Computed values

When the reaction CCHC* → CHC* + C* on Ru(0001) precovered with 3.9 CO per nm² (1.02 nm² cell) is calculated with rev-vdW-DF2, the C···C distance in the TS, breaking bond is 2.08 Å, the imaginary frequency of the transition state (magnitude, rigid slab) is 347 cm^-1, the q_Bader(ads) at the TS is -1.00 e and the ΔE_ZPE‡ for the forward reaction is -0.09 eV.